Al4Ga2Se3S3, sheet / PET-OMat-S (machine-learned potential) (remark: doubtful: the cell and its end members may not have kept one structure) / ΔE_mix vs. isostructural 2D Al2SeS and 2D Ga2SeS -14.09 meV per atom
Al1 Ga1 S1 Se1, nanosheet / CHGNet 0.3.0 (machine-learned potential) / ΔE_mix vs. isostructural 2D Al2SeS and 2D Ga2SeS -8.470 meV per atom